Task: estimate the AK13 result for LiAgScAlSe4 (space group Aem2) (remark: doubtful).
Answer: hole mass (harmonic mean over directions) 1.127 m_e